1. SnAu2In [F-43m, No. 216], constrained to the AgAu2Sn lattice: RPBE N(E) within ~0.2 eV of EF 0.457 states/eV per atom, avg. Fermi velocity vF 11.22 10⁵ m/s
2. ZnHgOSe [P3m1, No. 156]: PBEsol N(E) within ~0.2 eV of EF 0.318 states/eV per atom, avg. Fermi velocity vF 2.704 10⁵ m/s
3. VCrS4 [P-6m2, No. 187]: LDA (VWN) N(E) within ~0.2 eV of EF 0.502 states/eV per atom, largest atomic spin magnetic moment 0.000 μ_B
4. InGaNSb [P3m1], -3% biaxial strain in the (0001) plane, other dimensions held: LAK N(E) within ~0.2 eV of EF 0.187 states/eV per atom